α-PbO2-type TiO₂, (100) surface, 6.8 Å thin film
functional: HSEsol
ionization potential: 8.94 eV
observed: TiO2 (phase not stated): ionisation energy = 7.3 eV

BAs (space group P6₃/mmc, hexagonal)
functional: rev-vdW-DF2
remark: doubtful
formation energy: 0.42 eV per atom

Pb₃S₂Se (space group C2/m, monoclinic), (100) surface, 12.9 Å thin film
functional: HSE06
calculated smallest direct gap: 1.579 eV

HfTiO₄ (space group Pmma, orthorhombic), Nb_Ti, substitution level 1/4
functional: r²SCAN
substitution energy: 1.47 eV

NiAs-type NiBi, (101̄0) surface, 10.9 Å thin film
functional: PBE
mean distance to the nearest neighbour: 2.639 Å
distance between the film's outermost nuclei: 9.408 Å
shortest distance between two atoms: 2.550 Å

InGa₂AlP₄ (space group Amm2, orthorhombic)
functional: PBEsol
mean electronic relative permittivity: 10.21
long-wavelength refractive index (mean over directions): 3.195

Ge₃Si₃N₈ (space group P31c, trigonal), Sb_Si, substitution level 1/6
functional: LDA
net spin moment of the cell: 0.945 μB
largest spin moment on one atom: 0.165 μB

chalcopyrite CuInS₂, Zn_Cu, substitution level 1/8
functional: SevenNet-l3i5+D3(BJ) (machine-learned potential)
substitution energy: -0.45 eV

Ag (space group R3̄m, rhombohedral), (0001) surface, 4.9 Å thin film
functional: PBEsol
remark: doubtful
density of states within about 0.2 eV of the Fermi level: 0.307 states/eV per atom

BaSrPbHfO6 (space group F-43m)
functional: PBEsol
volume: 14.6 Å³ per atom

α-WSi₂, ε_biaxial = +2%, strain plane (001)
functional: PBE
density of states within about 0.4 eV of the Fermi level: 0.134 states/eV per atom

CdHgS₂, thin (112̄0)-oriented layer, ~8 Å thick ({110} of the parent cubic lattice), outermost S replaced by Te
functional: LDA
ionization potential: 5.04 eV

Ge2BiSbTe4Se (space group Cm)
functional: PBEsol
density: 6.618 g/cm³
mean distance to the nearest neighbour: 2.802 Å
lattice constant a: 13.40 Å
lattice constant b: 5.931 Å
lattice constant c: 9.483 Å
β of the conventional cell: 134.8 °

Pd (space group Fm-3m), (001) surface, 5.9 Å film
functional: PBE
mean distance to the nearest neighbour: 2.770 Å
distance between the film's outermost nuclei: 3.887 Å
shortest distance between two atoms: 2.770 Å

RuPtAl₂ (space group Fm3̄m, cubic), Au_Pt, substitution level 1/8
functional: r²SCAN
substitution energy: 2.25 eV

HfN (space group P6₃/mmc, hexagonal), ε_biaxial = +1%, strain plane (0001)
functional: PBEsol
lattice constant a: 3.155 Å
lattice constant c: 5.352 Å

TiFeSb (space group F-43m), Nb substituting for Ti, 1 in 8
functional: PBE
density of states within about 0.4 eV of the Fermi level: 0.827 states/eV per atom
spin polarisation near the Fermi level: -64.41 %
net spin moment of the cell: 6.741 μB
largest spin moment on one atom: 1.343 μB

Co₃Cu (space group P6̄m2, hexagonal), Ni_Co (next to 12 Co), 16.7% Ni doping
functional: PBE
density of states within about 0.4 eV of the Fermi level: 1.025 states/eV per atom
spin polarisation near the Fermi level: -65.79 %
net spin moment of the cell: 8.87 μB
largest spin moment on one atom: 1.692 μB

InGaN2 (space group Cm)
functional: PW91
remark: doubtful: it includes the strain energy of another functional's geometry
formation energy: -0.27 eV per atom

ZrTiSi₄ (space group F222, orthorhombic), (110) surface, 4.2 Å thin film
functional: PBEsol
surface energy: 2.01 J/m²

TiMoNH (space group R3m, rhombohedral), (112̄0) surface, 7.4 Å thin film
functional: LDA
work function: 3.89 eV

NbSeTe (space group P3̄m1, trigonal), two-dimensional (2D) nanosheet, 5 monolayers
functional: r²SCAN
remark: doubtful
work function: 5.48 eV

ZrTi₃Si₈ (space group Amm2, orthorhombic), Ge_Si (next to 2 Si, 4 Ti and 2 Zr), substitution level 1/24
functional: PBEsol
density of states within about 0.4 eV of the Fermi level: 0.289 states/eV per atom

PdTe2, (10-10) film, about 11 Å thick, with P for the outermost Te
functional: PBE
mean distance to the nearest neighbour: 2.549 Å
height between the outermost atoms: 8.263 Å
distance from a replaced site to the nearest atom of the rest of the film: 2.406 Å

W₂Mo₂S₃Se₅ (space group P3m1, trigonal), Fe_Mo (next to 6 Se), substitution level 1/6
functional: PBE+D3(BJ)
lattice constant a: 3.219 Å
lattice constant c: 25.02 Å
mean distance from the doped site to its 6 nearest neighbours: 2.427 Å
change in volume per atom: -0.685 %

Zr₂RuFeSe₂ (space group R3m, rhombohedral)
functional: PET-OMat-S (machine-learned potential)
shear modulus (Hill average): 71.96 GPa
Young's modulus (Hill average): 178.6 GPa
elastic constant C11: 200.3 GPa
elastic constant C12: 70.62 GPa
elastic constant C13: 66.90 GPa
elastic constant C33: 225.2 GPa

NbWS₃Se (space group P3m1, trigonal), Br_S (site 3 of 3), 16.7% Br doping
functional: LDA
density of states within about 0.4 eV of the Fermi level: 0.522 states/eV per atom

SnSi3Ge2C2 (space group Cm)
functional: LDA
density of states within about 0.4 eV of the Fermi level: 0.147 states/eV per atom

Ru₃CoNi₄ (space group P2/m, monoclinic), Pt_Ni (next to 4 Ni and 8 Ru), substitution level 1/16
functional: PBEsol
substitution energy: 0.09 eV

SnPtS2Se2 (space group C2/m)
functional: PBE+D3(BJ)
calculated smallest direct gap: 0.941 eV

Cd₄HgZnSe₃Te₃ (space group Cm, monoclinic)
functional: AM05
remark: doubtful: it includes the strain energy of another functional's geometry
energy of mixing from Cd5ZnSe3Te3 and Hg5ZnSe3Te3 in the Cm structure: 3.314 meV/atom

δ3-MoN, Va_N⁰ (site 2 of 2), 32-atom supercell
functional: LDA
density of states within about 0.4 eV of the Fermi level: 0.434 states/eV per atom